First-principles data

compound  system  theory  remark  result
vacuum-separated HfO2 (001) slab containing 6 cation layers and constructed from the monoclinic structure (space group P21/c)  after replacement of 1 O with 1 NH per 26 Å² on each of the two surfaces  r²SCAN+rVV10  not checked against measurements; sensitive to the arrangement of H  magnitude of the vacuum potential step across the slab 0.00 eV; Δ(E_vac − E_VBM) relative to the bare film (bulk VBM, mean of the two faces) -1.02 eV
polar o-phase (Pca21) ZrO2 (010) film with 6 layers of metal ions and vacuum on both sides  top and bottom surfaces each with 2 adsorbed NH3 per 27 Å² cell, polar direction c  LDA on r²SCAN+rVV10 geometries  not checked against measurements; sensitive to the arrangement of H  magnitude of the vacuum potential step across the slab 0.00 eV
T-phase (P42/nmc) Hf0.5Zr0.5O2 (001) film with 6 layers of metal ions and vacuum on both sides  indexed using lattice parameters 3.6, 3.6 and 5.2 Å, alternating planes of hafnium and zirconium, uptake of 4 H2O per 26 Å² cell on each face  HSE06 on r²SCAN+rVV10 geometries  not checked against measurements; the film left that phase as it relaxed, and what it became depends on the search; some molecules are loosely bound and turn easily; sensitive to the arrangement of H  magnitude of the vacuum potential step across the slab 0.00 eV